Simulation summary

When In₂BiSe (space group No. 141) is calculated with r²SCAN+rVV10, the absorption of a small sphere in water (400 to 700 nm) is 11 μm²/μm³ and the absorption of a small sphere in water (700 to 1350 nm) is 6.0 μm²/μm³.
We ran r2SCAN on ScMgZn2 (space group Cmcm) and found that its absorption of a small sphere in water (400 to 700 nm) is 19 μm²/μm³ and its absorption of a small sphere in water (700 to 1350 nm) is 5.7 μm²/μm³.